DFT results

With HSE06+D3(BJ), we obtain for the hafnium tin sulfide HfSn2S6 [R-3, rhombohedral] (2 GPa) a theoretical bandgap of 1.20 eV.